Computed values

altaite (PbTe); r²SCAN; electronic part of the relative permittivity at the r²SCAN level 23.45 [lab value: electronic permittivity = 32.8 (NaCl type, 300 K)]
LiAcSb2 (P4/nmm, no. 129); r²SCAN+rVV10; E_f -1.05 eV/atom
LiGeBO4 (I-4, no. 82); r²SCAN+rVV10; density 3.71 g/cc; decomposition energy ΔEd (compound minus competing phases) 5 meV/atom; energy of cohesion 5.64 eV/atom
Li4Sr3Si2N6 (C2/m, no. 12); r²SCAN+rVV10; volume per atom 12.5 Å^3/atom
GeWO4 (P2/c, no. 13); r²SCAN+D4; E_f -1.89 eV/atom
NbO2(ClO2) (Pc, no. 7); r²SCAN; optical permittivity ε_opt 4.45
Ti6C (R-3m, no. 166); r²SCAN; magnetic moment per atom 0.00 μB per atom
Ca5Sb2As6 (C2/m, no. 12); r²SCAN; magnetic moment per atom 0.00 μB per atom